{"compound": "Ge2Mg2Se3Te", "space_group": "Cm, monoclinic", "method": "r2SCAN meta-GGA", "strong optical absorption onset E_onset at 10 μm⁻¹ [eV]": 1.759, "R at 589 nm [%]": 49.92, "optical constant n at 589 nm": 5.031, "extinction coefficient k at 589 nm": 1.952, "optical constant n at 193 nm": 1.598, "extinction coefficient k at 193 nm": 1.969}
{"compound": "Cd3SnSe4", "space_group": "I-42m", "system": "Ga substituting for Sn, 1 in 4", "method": "r2SCAN meta-GGA", "substitution energy E_sub [eV]": -0.3}